First-principles data

Q: What does PET-OMAD-S (machine-learned potential) give for NaZn2 (space group P6/mmm)?
A: The lowest ω_opt(Γ) (< 0 if imaginary) is 65.54 1/cm.

Task: estimate the DFT (LDA) result for CdZnTe2 (space group P3m1).
Answer: lowest ω_opt(Γ) (< 0 if imaginary) 30.07 1/cm

Q: What does CHGNet 0.3.0 (machine-learned potential) give for Cd3 S2 Te1 (space group #156) (-2% biaxial strain parallel to (0001))?
A: The lowest ω_opt(Γ) (< 0 if imaginary) is 19.30 1/cm.

Task: estimate the PET-OMat-S (machine-learned potential) result for Br2 Cs1 K1 (space group #164) (+1.5% biaxial strain parallel to (0001)).
Answer: lowest ω_opt(Γ) (< 0 if imaginary) 45.13 1/cm